DFT results

We ran DFT-PBEsol on the band of the O-H stretch of OH bonded to two Hf (3 modes per cell) at the reacting site before the step O-H* + MoO2Cl2 → O-MoO2Cl* + HCl on HfO2(001) (monoclinic, hydroxylated, 7.6 bridging OH/nm²) (1.1 nm² supercell) (remark: not checked against measurements) and found that its integrated IR absorption intensity per cell, polarised along the surface normal is 31 km/mol.
When an O atom (neighbours In at 2.07 Å (which has 6 O), In at 2.16 Å (6 O), In at 2.19 Å (5 O), In at 2.21 Å (5 O)) in amorphous indium-gallium oxide (1:1 In:Ga) (pristine, quenched model 7, 1 eV broadening, energies calibrated against the measured ZnO peak) is calculated with LAK with a full core hole on r²SCAN geometries (remark: such values missed their lab check; a learned potential made the glass), the E_onset (O K-edge, σ = 0.25 Mb) is 531.87 eV, the normalized first moment of the O K-edge XAS spectrum over 528–548 eV is 538.16 eV, the O K-edge XAS peak position (1st of 2 peaks) is 533.6 eV and the hν at the 2nd of 2 O K-edge absorption maxima is 538.9 eV.
We ran DFT-r2SCAN on Ge on Al's site next to Si on Al's site in α-Al2O3 (R-3c) (charge -2, C3 symmetry, local vibrational mode: the highest of 2, 2-fold degenerate) (remark: its lab check passed, but had no case like this) and found that its harmonic vibrational frequency shift on substituting ³⁰Si for the defect's ²⁸Si is -11.9 cm⁻¹.
We ran harmonic transition-state theory on optB88-vdW//rev-vdW-DF2 on the reaction N2H4* → 2 NH2* on Ru(10-15) precovered with 2.2 tmm per nm² (1.35 nm² cell, tmm: trimethylenemethane) (remark: the same calculation in rev-vdW-DF2 missed its lab check on clean surfaces' barriers; the layer has a lower arrangement that the search missed; counts from the reactant's rearranged layer; the search may have missed a lower arrangement of the layer) and found that its log10(k_rev/s⁻¹) at 300 °C, per site at unit coverages is -13.6.
We ran DFT-PBEsol on diffusion of the pair of substitutional Ag and a vacancy on Al sites along the coincidence interface of Al3Sc(111) with O-terminated α-quartz SiO2(0001) (3:4 coincidence cell, rotation angle 30°, SiO2 strained by 1.7% and 1.7%) (remark: the same calculation in r2SCAN missed its lab check; an idealized interface; a lower structure may exist) and found that its defect formation energy at the boundary minus that of the same defect in bulk Al3Sc is -1.55 eV.
When the gallium-potassium pair (Ga_Si–K_i) in α-quartz SiO2 (P3221, No. 154) (charge +1, spin 1/2, about C1 symmetry, nucleus: O with 1 Si at 1.69 Å and 1 Ga at 1.93 Å, with the most spin) is calculated with r²SCAN on HSE06 geometries (remark: HSE06, which gave the structure, may spread the hole too far), the ¹⁷O NQCC is -8.53 MHz and the spin-up minus spin-down electron count in the atom's Voronoi cell is 0.608 electrons.
When H loss from cyclo[CH2CH2CH2CH2CH2CH2]* to the surface, giving cyclo[CH2CH2CH2CH2CH2CH]* + H*, on Al/Ru-terminated RuAl(110) is calculated with RPBE//rev-vdW-DF2 (remark: the reactant is unbound in this method, so this means little), the forward barrier Ea,fwd, referenced to the adsorbed reactant is 0.93 eV.
When the abstraction reaction SiH(CH3)3 + CF3 → SiH(CH2)(CH3)2 + CHF3 in the gas phase is calculated with r²SCAN-D4//ωB97X-D3(BJ) (remark: the same calculation in ωB97M-V missed its lab check on activation energies), the ΔH‡(298 K) relative to separated reactants on the doublet surface is 20.1 kJ/mol.
When zirconium-site chromium in monoclinic ZrO2 (P21/c, No. 14) (charge -2, spin 2, about C1 symmetry, nucleus: Cr with 4 O at 1.98 to 2.12 Å, part of the defect and with the most spin) is calculated with r²SCAN on HSE06 geometries (remark: not checked against measurements), the ⁵³Cr quadrupole coupling constant is -8.81 MHz.
When a bilayer of MoSiGeN4 (N-Si-N-Mo-N-Ge-N from the bottom) midway between AbBcBbA BaAcAaB and AbBcBbA CbBaBbC stacking (stacking notation starts at the bottom, capitals mark anions) is calculated with HSE06-D3(BJ) on r²SCAN+rVV10 geometries (remark: not checked against measurements), the potential step (top vacuum minus bottom vacuum) is -1073.6 mV.
When an Al atom (in C2H6Al; bonded to 2 C, and to 2 O of the surface) of the adsorbed product of the step O-H* + AlMe3 → O-AlMe2* + CH4 on hydroxylated anatase TiO2 (001) facet with 4.7 singly coordinated OH groups per nm² (adsorption density 0.78 nm⁻²) is calculated with r²SCAN+rVV10 (remark: the real surface's full reconstruction is left out; the product may have lower forms), the smallest bonded Al–C distance is 1.95 Å, the longest Al–C bond is 1.97 Å, the shortest Al–O_surf bond distance is 1.83 Å, the d_max(Al–O_surf) is 1.90 Å and the Δz above the uppermost heavy atom of the adsorbate-free surface is 1.0 Å.
We ran HSE06 + transition-state theory with r²SCAN prefactors on an O vacancy in amorphous In-W oxide (In:W = 5:1) (mean over sites) (remark: a learned potential made the glass; not checked against measurements) and found that its log10 rate constant (s⁻¹) at 100 °C for the lowest-barrier vacancy migration step, q = +2 is 4.1, its log10 rate constant (s⁻¹) at 250 °C for the lowest-barrier vacancy migration step, q = +2 is 6.6 and its log10 rate constant (s⁻¹) at 400 °C for the lowest-barrier vacancy migration step, q = +2 is 7.9.